zinc-blende GaAs (F-43m), Pd on Ga's site, charge 0, spin 3/2, about Td symmetry, nucleus: Ga with 4 As at 2.45 Å, 8.01 Å from the atom with the most spin, mean of 12 alike
functional: PBEsol on HSE06 geometries
remark: the ground state is unsure
Voronoi spin population of the atom: 0.008 electrons

amorphous-phase Al₂SiO₅, reaction Si-O + H2 → Si-H + H-O of one molecule with one Si-O bond, lowest found in a search over such bonds
functional: r²SCAN+rVV10
remark: barely checked against measurements; a learned potential made the glass; probably about 0.2 eV too low, to judge by coupled cluster on molecules; the search is unsure in glasses with a metal; the attacked bond doesn't fully break
barrier height ΔE‡ relative to the infinitely separated molecule and glass: 1.42 eV

monoclinic gallia, vacancy–Zn defect pair (Va_{O}–Zn_{Ga}), charge 0, spin 1/2, on the O site with 3 Ga at a mean 1.91 Å and the Ga site with 6 O at a mean 2.00 Å, about C1 symmetry, nucleus: Ga with 5 O at 1.91 to 1.98 Å, 3.51 Å from the atom with the most spin
functional: r²SCAN on HSE06 geometries
remark: this charge is never the stable one; the isotropic part lacks core polarization; in a test radical the isotropic part was over 25% off the all-electron value
⁶⁹Ga isotropic hyperfine coupling: 97.5 MHz
Ga-69 dipolar hyperfine constant A_dip (A∥ = A_iso + 2A_dip): 6.56 MHz

interstitial oxygen in amorphous indium gallium oxide (In:Ga = 1:1), at a site where it rests at charge 0 as a peroxide ion, with O bonded to Ga at 1.94 Å, In at 2.27 Å, and O bonded to Ga at 1.89 Å, Ga at 2.07 Å
functional: HSE06 (relaxed in HSE06)
remark: a learned potential made the glass; not checked against measurements, and a related check on crystals missed; one site in one model
effective correlation energy U_eff: -0.98 eV

CH3 adsorbed on Ir(111) precovered with 1.9 acac per nm², 1.61 nm² cell, acac: acetylacetonate
functional: optB88-vdW//rev-vdW-DF2
remark: the same calculation in rev-vdW-DF2 missed its lab check on clean surfaces
adsorption energy (negative values indicate binding): -2.21 eV

a shorted capacitor of tetragonal (P4mm) PbTiO3 (001) between Rh(001) electrodes, 16 cation planes thick, ending in TiO2 below and PbO above, fcc Rh strained to fit the film, abrupt single-domain model
functional: TASK on r²SCAN+rVV10 geometries
remark: not checked against measurements; carriers spilled into the film in r2SCAN+rVV10, so barriers and fields reflect a pinned band edge, not the interface
difference in average electron barrier height of the two interfaces (polarization up minus down): 0.72 eV

the reaction Ni(CH2CHCH2)2* → Ni(CH2CHCH2)* + CH2CHCH2* on Si-terminated NiSi2(111) precovered with 5.2 I per nm², 1.15 nm² cell
functional: RPBE//rev-vdW-DF2
transition-state energy relative to the gas-phase reactant: 0.67 eV
TS energy shift, covered minus clean surface, gas-referenced: 2.11 eV

gaseous SiF3(OMe), name: trifluoro(methoxy)silane
functional: binary-encounter-Bethe (BEB) theory on G0W0 levels//ωB97X-D3(BJ)
remark: not checked against measurements
15 eV total electron ionisation (EI) cross-section: 0.240 Å²
20 eV total electron ionisation (EI) cross-section: 1.51 Å²
30 eV total electron ionisation (EI) cross-section: 4.63 Å²
50 eV total electron ionisation (EI) cross-section: 7.95 Å²
70 eV total electron ionisation (EI) cross-section: 9.25 Å²
100 eV total electron ionisation (EI) cross-section: 9.75 Å²